Calculated properties

With r2SCAN, we obtain for nisbite (NiSb2) a net magnetic moment μ of 0.00 μB per atom. With r2SCAN, we obtain for tetragonal Cu4Au2Be2Te3 (space group P-4m2) a net magnetic moment μ of 0.00 μB per atom. With PBEsol, we obtain for tetragonal Nb3Tc4ZnSi (space group I4mm) a net magnetic moment μ of 0.00 μB per atom. Calculations on orthorhombic Li5Ga7Al3Sn5Sb5 (space group Pmm2) with r2SCAN+rVV10 yield a net magnetic moment μ of 0.00 μB per atom. With r2SCAN, we obtain for monoclinic Li3MgSi4 (space group C2) a net magnetic moment μ of 0.00 μB per atom. With r2SCAN+rVV10, we obtain for orthorhombic CuCdMnPtO6 (space group Pmmm) (remark: the magnetic order is undecided) a net magnetic moment μ of 0.20 μB per atom. With r2SCAN+rVV10, we obtain for trigonal Mg2TeSe (space group P3m1) a net magnetic moment μ of 0.00 μB per atom. Calculations on cubic Cu15Si4 (space group I-43d) with r2SCAN yield a net magnetic moment μ of 0.00 μB per atom. Calculations on orthorhombic Hf4InGaC2 (space group Pmma) with r2SCAN yield a net magnetic moment μ of 0.00 μB per atom. Calculations on rhombohedral HgZn4Te5 (space group R3m) with HSE06+D3 yield a net magnetic moment μ of 0.00 μB per atom. With r2SCAN, we obtain for orthorhombic HfTiO (space group Cmmm) a net magnetic moment μ of 0.00 μB per atom. Calculations on K4Ga3AlO8 (space group Pca21) with r2SCAN yield a net magnetic moment μ of 0.00 μB per atom. With r2SCAN, we obtain for orthorhombic K4NaAlP2 (space group Ibam) a net magnetic moment μ of 0.00 μB per atom. Calculations on trigonal Ag3Zn5Al3 (space group P3m1) with r2SCAN yield a net magnetic moment μ of 0.00 μB per atom. With r2SCAN, we obtain for FrH (space group Fm-3m) a net magnetic moment μ of 0.00 μB per atom. Calculations on monoclinic Ta2CoNi4 (space group C2/m) with r2SCAN yield a net magnetic moment μ of 0.00 μB per atom. With HSE06, we obtain for cubic Cs2AgAlBr6 (space group Fm-3m) a net magnetic moment μ of 0.00 μB per atom. With r2SCAN+rVV10, we obtain for monoclinic Ba3LaZr2Ti2N8 (space group Pm) a net magnetic moment μ of 0.00 μB per atom. Calculations on cubic Li3Mn4Co5Sb4 (space group P-43m) with r2SCAN yield a net magnetic moment μ of 1.14 μB per atom. With r2SCAN, we obtain for rhombohedral LuCu2Zn2P3 (space group R-3m) a net magnetic moment μ of 0.00 μB per atom. Calculations on tetragonal Mg4MnTe4S (space group I-4) with r2SCAN+rVV10 yield a net magnetic moment μ of 0.00 μB per atom. With r2SCAN+rVV10, we obtain for Li3Ti4Ni4In3Sn (space group R3m) a net magnetic moment μ of 0.00 μB per atom. With HSE06+D3, we obtain for orthorhombic WMo2Se2S4 (space group Cmcm) a net magnetic moment μ of 0.00 μB per atom. With r2SCAN+rVV10, we obtain for monoclinic HgPt2Se2S2 (space group P2/m) a net magnetic moment μ of 0.00 μB per atom. With r2SCAN, we obtain for hexagonal Si5P3H3 (space group P6_3) a net magnetic moment μ of 0.00 μB per atom. Calculations on cubic Y4As3Se (space group Pm-3m) with r2SCAN yield a net magnetic moment μ of 0.00 μB per atom. With r2SCAN+U, we obtain for WO3 (space group Cc) a net magnetic moment μ of 0.00 μB per atom. With r2SCAN+rVV10, we obtain for orthorhombic Mo2C8O2NCl2F2 (space group Amm2) a net magnetic moment μ of 0.00 μB per atom. Calculations on cubic LiMnCuAl (space group F-43m) with r2SCAN yield a net magnetic moment μ of 1.00 μB per atom. With r2SCAN+rVV10, we obtain for rhombohedral Li5Ir4F (space group R-3m) a net magnetic moment μ of 0.00 μB per atom. With r2SCAN, we obtain for rhombohedral WSi2As4 (space group R3m) a net magnetic moment μ of 0.00 μB per atom. Calculations on rhombohedral Ag2Pb2Te2S (space group R-3m) with r2SCAN+rVV10 yield a net magnetic moment μ of 0.00 μB per atom.